DFT results

- trigonal Ni₄RhIn in P3m1, no. 156, (11-21) surface: r²SCAN surface energy per unit area 1.68 J/m²
- BC8N in Cc: r²SCAN modulus of rigidity 107 GPa, modulus of elasticity in tension 256 GPa